Calculated properties

When the elementary step N(CH<sub>3</sub>)<sub>3</sub>* + * → CH<sub>3</sub>N(CH<sub>2</sub>)CH<sub>3</sub>* + H* on Al<sub>3</sub>Ti(110) with Al termination is calculated with harmonic transition-state theory on optB88-vdW//rev-vdW-DF2 (remark: the same calculation in rev-vdW-DF2 missed its lab check on barriers), the 200 °C forward rate constant, log10(k/s⁻¹) is -2.8, the 300 °C forward rate constant, log10(k/s⁻¹) is -0.1, the 400 °C forward rate constant, log10(k/s⁻¹) is 1.9 and the log10 of the reactive sticking coefficient at 300 °C is -7.9.